First-principles data

the gas-phase dissociative electron attachment e⁻ + SnCl3(OSiMe3) → SnCl2(OSiMe3) + Cl⁻ | B2GP-PLYP-D3(BJ)//ωB97X-D3(BJ) (remark: not checked against measurements) | thermochemical threshold at 0 K 0.07 eV
centrosymmetric orthorhombic (Pbcn) HfO₂ with La dopants on 3.12% and Ta dopants on 3.12% of the metal sites, stress-free, one quasi-random Hf30LaTaO64 cell | r2SCAN+rVV10 | mean net Bader charge of La 2.17 e | mean net Bader charge of Hf 2.74 e | mean net Bader charge of Ta 3.05 e | mean net Bader charge of O -1.36 e
zinc-blende InAs (F-43m), S on As's site, charge +1, no free-carrier scattering | PBEsol (partly with r2SCAN force constants) + T-matrix and Boltzmann transport (remark: the same calculation in r2SCAN missed its lab check on dopants that give free carriers; the defect's scattering is probably a little low; the host's gap nearly or wholly closes in this functional) | lattice thermal conductivity (LTC) with 1 × 10^17 defects/cm^3 at T = 300 K 20.8 W/mK | phononic thermal conductivity at 300 K with 1 × 10¹⁸ defects per cubic centimeter 20.8 W/mK | phonon contribution to the thermal conductivity at 300 K with 1 × 10¹⁹ defects per cm³ 20.3 W/mK | lattice contribution to the thermal conductivity at 300 K with 1 × 10²⁰ defects per cm³ 17.5 W/mK | lattice thermal conductivity at 300 K for a defect concentration of 1 × 10²¹ cm⁻³ 10.8 W/mK
the reaction MoCp2Cl2* + AlH2* → MoCp2Cl* + AlH2Cl* on Mo(110) | optB88-vdW//rev-vdW-DF2 (remark: the same calculation in rev-vdW-DF2 missed its lab check; the path may rise further; the barrier may be far too high, as the path may not begin at the reactant's lowest pose; only an estimate, as no saddle converged) | E_act vs. separately adsorbed reactants 0.86 eV
Au (Fm3̄m, no. 225), Bi_Au at the ISF on the (111) plane | RPBE on rescaled r2SCAN geometries (VASP) (remark: not checked against measurements) | E_seg at the site nearest the fault plane, negative for binding -0.101 eV
t-phase HfO₂ (P42/nmc) doped with 6.25% Y (cation-site basis) and 3.12% F (anion-site basis), stress-free, one quasi-random Hf30Y2O62F2 cell | HSE06 on r2SCAN+rVV10 geometries (remark: the same calculation in r2SCAN+rVV10 missed its lab check; the tetragonal cell is distorted, and is tetragonal only on average) | energy relative to the polar o-phase (Pca2_1) 63.7 meV per formula unit
Ta(CH₃O)₅ on the CH₃-modified Al₃Ta(110) slab (aluminum termination, initial CH₃ surface density 7.5 per nm²), 1.86 nm² cell | r2SCAN+rVV10//rev-vdW-DF2 (remark: a rough estimate, and no saddle; the path's top lies elsewhere) | energy for the molecule to squeeze through the adlayer, with the gas-phase molecule as zero 0.30 eV
gas-phase dissociative electron attachment e⁻ + HiPr-fmd → CH3CHNHCHNCH(CH3)2⁻ + CH3, parent molecule: N,N'-diisopropylformamidine | ωB97M-V//ωB97X-D3(BJ) (remark: not checked against measurements) | thermochemical threshold at 0 K 3.25 eV
Y₂Au₂In (P4/mbm, no. 127), r2SCAN structure | LAK | ballistic conductance per unit area across the (001) plane 0.624 ×10¹⁵ S/m² | ballistic conductance per unit area across the (100) plane 0.305 ×10¹⁵ S/m² | ballistic conductance per unit area across the (110) plane 0.296 ×10¹⁵ S/m² | ballistic conductance per unit area across the (101) plane 0.601 ×10¹⁵ S/m² | ballistic conductance per unit area across the (111) plane 0.578 ×10¹⁵ S/m²
gas-phase reaction SeH(OiPr) → SeH(OH) + propene | ωB97M(2)//PBE0-D3(BJ) (remark: not checked against measurements) | ΔrH(298 K) 75.8 kJ mol⁻¹
bulk SiGe (F-43m) in which 3.12% of the germanium sites are occupied by thallium (impurity density 7.3×10²⁰ cm⁻³), ordered alloy, periodic array of neutral dopants, at the undoped r2SCAN lattice, no spin-orbit coupling | HSE06 on r2SCAN geometries (remark: this method missed its lab check) | conductivity effective mass of the undoped host with the same number of holes in the rigid-band model 0.323 m_0 | unscreened intraband plasma energy ħω_p of the dopant-free host with the Fermi level rigidly shifted to the same hole density 1.77 eV
clean m-HfO₂(1̄11), recoil ejection of O from the surface, kick along the outward normal to the O atom, which has 2 O-Hf bonds to the surface and is outermost, 1.31 nm² cell at 0 K | PBEsol on r2SCAN geometries (remark: not checked against measurements) | rigid dissociation energy for loss of neutral O (no atoms relaxed) 10.19 eV
m-ZrO₂, interstitial Mo atom, in the growth that favours it most, with chemical potentials relative to the elements of 0 eV for Mo | r2SCAN with HSE06 band edges (remark: a lower state may be missing; not checked against measurements) | formation energy E_f of the defect with charge +2 for a Fermi level at the top of the valence band -2.13 eV | formation energy E_f of the defect with charge +1 for a Fermi level at the top of the valence band 1.24 eV | formation energy E_f of the defect with charge 0 for a Fermi level at the top of the valence band 5.34 eV
a-Ga-Zn-O (Ga:Zn = 1:1) containing an H_i defect | HSE06 (remark: a learned potential made the glass; not checked against measurements; in r2SCAN it would probably ionise first at some sites) | site-to-site standard deviation of the lowest H hopping barrier, metal-to-metal hops, q = -1 0.43 eV
SnO₂:Hf (P42/mnm, 2.08% of Sn sites, [Hf] = 5.7×10²⁰ cm⁻³), periodic array of neutral dopants, at the undoped r2SCAN lattice, no spin-orbit coupling | r²SCAN (remark: not checked against measurements) | VBM shift upon doping, with host-core alignment 0.000 eV | spectral weight retained by the valence band edge 100 % | proportion of the VBM wavefunction residing on Hf 0.0 % | conduction-band shift ΔEc relative to the undoped crystal, aligned at the host cores 0.077 eV | Bloch character retained by the conduction band edge 98 % | percentage contribution of hafnium to the conduction band minimum (CBM) 0.4 %
TiO₂ in the anatase structure, (001) film at -0.5% biaxial strain, space group I41/amd, the ideal anatase cell's axes a ≤ b | r2SCAN+rVV10 (remark: not checked against measurements) | unit cell parameter a 3.756 Å | cell length b 3.756 Å | unit cell parameter c 9.600 Å | formula-unit volume 33.86 Å³
O_i in a-In-Ga-Zn-O (In:Ga:Zn = 2:1:2), at a site where it rests at charge 0 as a peroxide ion, with O bonded to Zn at 1.99 Å, Zn at 1.99 Å, and O bonded to Zn at 1.96 Å, In at 2.24 Å | HSE06 (remark: a learned potential made the glass; not checked against measurements, and a related check on crystals missed; one site in one model) | (0/2-) charge transition level above the VBM 1.82 eV
amorphous In-Zn-O with In:Zn = 2:1, In atom (neighbours O at 2.09, 2.11 and 2.12 Å; nearest metal Zn at 3.13 Å; 2.4 Å from the defect) with the most spin in its sphere at an O vacancy (charge +1; the missing O was bonded to 1 In and 3 Zn; nearest metals Zn at 1.9 Å, Zn at 2.4 Å, In at 2.4 Å, Zn at 2.5 Å and In at 3.3 Å) | r²SCAN (remark: a learned potential made the glass; this form is never the stable one in HSE06) | site-projected s spin magnetisation (PAW sphere) 0.123 electrons | np↑ − np↓ within the atomic PAW sphere 0.088 electrons | d contribution to the atomic spin moment inside the PAW sphere 0.002 electrons
the gas-phase dissociative ionization e⁻ + CHF2CH2 → CH2=CF2 + H⁺ + 2 e⁻, parent molecule: 2,2-difluoroethyl radical | PBE0-D3(BJ)//ωB97X-D3(BJ) (remark: not checked against measurements) | thermochemical threshold at 0 K 15.18 eV
Al₃Sc (Pm3̄m, no. 221), freestanding [100]-oriented nanowire, 0.65 nm in diameter,, 8 atoms per repeat, as Al6Sc2 | PBEsol on rescaled r2SCAN geometries (remark: this method missed its lab check on elements' work functions) | work function Φ 3.73 eV
reaction in which HF₂⁻ cleaves the B–O bond of the borosilicate glass model fragment B(OH)₂-OSi(OH)₃ in an aqueous medium, 3 further explicit waters, etchant at 1 mol/L, an alternative to the lowest path found, associative path | PBE0-D3(BJ)/SMD//B3LYP-D4 (remark: this method missed its lab check) | overall free-energy barrier ΔG‡ (25 °C, largest climb from the reactants or any earlier minimum) 41.4 kJ mol⁻¹
a-InGaZnO₄ (low density, 4.75 g/cc), O atom (bonded to 2 In and 1 Ga; 3.44 Å from the defect) at interstitial H (charge -1; as a hydroxyl; nearest metals Zn at 2.5 Å, In at 2.8 Å, Ga at 2.9 Å, In at 2.9 Å and Ga at 3.5 Å) | r²SCAN (remark: such values missed their lab check; a learned potential made the glass; it may ionize in a larger cell; metals trap two of the electrons, and in HSE06 such forms are almost never as stable as charge +1; includes a lasting rearrangement of the glass) | C_Q(¹⁷O) 4.32 MHz | electric field gradient asymmetry parameter 0.20
amorphous In-Zn-O with In:Zn = 1:3, In atom (bonded to 5 O; to 6 O without the defect; 2.91 Å from the defect) at interstitial H (charge +1; as a hydroxyl; nearest metals Zn at 2.3 Å, In at 2.5 Å, Zn at 2.7 Å, Zn at 2.7 Å and Zn at 2.8 Å) | r²SCAN (remark: not checked against measurements; a learned potential made the glass; includes a lasting rearrangement of the glass; without the cell's charged background, about 0.2 eV higher per unit of positive charge; with the core hole its sign may differ) | initial-state In 1s core-level binding energy shift relative to the In average in the defect-free film 0.05 eV | initial-state In 1s core-level binding energy shift relative to the same atom in the defect-free structure 0.20 eV
adsorbed CH₃CH₂CHC on Ru(101̄1) | optB88-vdW//rev-vdW-DF2 (remark: the same calculation in rev-vdW-DF2 missed its lab check) | ΔE_form (ref. CH₄(g) and H₂(g)) 2.17 eV
bare W(110), (cyclopentadienyl)tris(dimethylamido)hafnium adsorbed on a full inhibitor layer of octylphosphonic acid (bound by OctPO3H2 → PC8H18O3* + ½ H2; 5.4 per nm²), less one molecule per cell,, 1.48 nm² cell | transition-state theory on optB88-vdW//r2SCAN+rVV10 (remark: not checked against measurements; the reference layer relaxed to a lower form; with estimated vibrations) | log10 of the molecular desorption rate constant in s⁻¹ at 150 °C 9.6 | log10 of the molecular desorption rate constant in s⁻¹ at 250 °C 11.4 | log10 of the molecular desorption rate constant in s⁻¹ at 350 °C 12.6
hydroxylated bixbyite In2O3(111), with 3.4 bridging OH per nm², reaction O-H* + SiH(NMe2)3 → O-SiH(NMe2)2* + HNMe2 (first ligand exchange), 1.78 nm² cell | rev-vdW-DF2//r2SCAN+rVV10 (remark: r2SCAN+rVV10 missed its lab check on barriers) | activation energy with respect to the adsorbed reactant 0.61 eV | TS energy vs. separated reactants -0.25 eV | barrier for the back reaction of the adsorbed products 1.38 eV | overall activation energy, largest rise from any state to a later one, with desorption included 0.61 eV
gas-phase DEA reaction e⁻ + PS → P + S⁻ | PBE0-D3(BJ)//ωB97X-D3(BJ) (remark: not checked against measurements) | thermochemical threshold at 0 K 2.42 eV
SiCl₂I₂* → SiClI₂* + Cl* on Ru/Si-terminated RuSi(110) with the CsCl structure | optB88-vdW//rev-vdW-DF2 (remark: the same calculation in rev-vdW-DF2 missed its lab check; the path may rise further; it probably has a faster way to split; only an estimate, as no saddle converged; further bonds break past the saddle) | barrier height from the adsorbed reactant to the transition state 0.09 eV | saddle-point energy with respect to the gaseous reactant -1.00 eV
IrF₃ adsorbed on Si-terminated IrSi(011) (axes b < a < c) | detailed balance with unit sticking on optB88-vdW//rev-vdW-DF2 (remark: the same calculation in rev-vdW-DF2 missed its lab check on binding energies; some starts fell apart, so it may be short-lived) | base-10 logarithm of the desorption rate constant in s⁻¹ at 200 °C -34.6 | base-10 logarithm of the desorption rate constant in s⁻¹ at 300 °C -25.4 | base-10 logarithm of the desorption rate constant in s⁻¹ at 400 °C -19.0
the reaction Ni(dmap)2(g) + 2 SiH2I2(g) → NiSi2(s) + 2 CH3N(CH3)CH2C(CH3)O(g) + H2(g) + 4 HI(g), dmap: 1-dimethylamino-2-propoxide | CCSD(T) with measured sublimation enthalpies and rev-vdW-DF2's formation energy of the solid | reaction enthalpy at 298 K 2.41 eV
clean (111) facet of Cu, (cyclopentadienyl)tris(dimethylamido)hafnium adsorbed on a full inhibitor layer of acetylacetone (enol) (bound by Hacac → C5H7O2* + ½ H2; 2.7 per nm²), less one molecule per cell,, 1.48 nm² cell | r2SCAN+rVV10 (remark: not checked against measurements) | molecular adsorption energy (negative if bound) -1.14 eV
HfZrO4 (Pc), interstitial H next to interstitial H, polar orthorhombic phase, Hf and Zr in alternate (001) planes, charge -1, spin 1/2, about C1 symmetry, nucleus: H with 1 H at 0.82 Å, 2 Zr at 2.10 to 2.53 Å and 1 Hf at 2.31 Å, part of the defect, 2.1 Å from the atom with the most spin | r2SCAN on HSE06 geometries (remark: this charge is never the stable one) | isotropic ¹H HFCC a_iso 160 MHz | electron–nuclear dipolar coupling A_dip of ¹H (A∥ = A_iso + 2A_dip) 9.80 MHz | ∫(ρ↑ − ρ↓) dV over the atom's Voronoi cell 0.158 electrons